Simulation summary

crystal, symmetry, system, method, remark, formation energy [eV]
Ga2PAs, Pm, "neutral Cu interstitial, 24-atom cell, from the pure elements", r2SCAN+D3(BJ)-ATM, -, 2.33
chalcopyrite MgSiN2, #122, "neutral vacant silicon site, 32-atom cell, from the pure elements", MACE-MPA-0 (machine-learned potential), -, 12.08
WTaSSe3, #156, "neutral vacant tantalum site, 24-atom cell, from the pure elements", optB88-vdW, doubtful: it includes the strain energy of another functional's geometry, 4.12
Si3CSn2, P3m1, "neutral Si vacancy (next to 4 Si), 24-atom cell, from the pure elements", GGA-PBEsol, -, 0.62
PtPdTe2Se2, Pm, "neutral Te vacancy (next to 1 Pd and 2 Pt), 24-atom cell, from the pure elements", GGA-PBEsol, -, 1.88
PtNiAl3, Cm, "neutral Pt vacancy, under -0.5% of biaxial strain in the (11-20) plane, 30-atom cell, from the pure elements", r2SCAN+rVV10, -, 3.36
fcc Pt, -, "neutral hydrogen interstitial, 27-atom cell, from the pure elements", PW91, doubtful: it includes the strain energy of another functional's geometry, 0.79
ordered ZrGeSe0.5S0.5, #99, "neutral vacant selenium site, 24-atom cell, from the pure elements", PET-MAD-S 1.6 (machine-learned potential), -, 3.31
Pt2CuAl6, P-3m1, "neutral Cu interstitial, 36-atom cell, from the pure elements", GGA-PBEsol, -, -0.36
GaCu2BSe4, #82, "neutral oxygen interstitial, 32-atom cell, from the pure elements", GGA-PBE, doubtful: it includes the strain energy of another functional's geometry, -0.81
Zn6S2Se3Te, P3m1, "neutral Se-on-S antisite (site 2 of 2), 36-atom cell, from the pure elements", SevenNet-l3i5 (machine-learned potential), -, 0.06
AgMg14Sb, #187, "neutral antisite antimony on the magnesium sublattice (next to 2 Ag and 10 Mg), 32-atom cell, from the pure elements", DFT-LDA, doubtful: it includes the strain energy of another functional's geometry, -0.39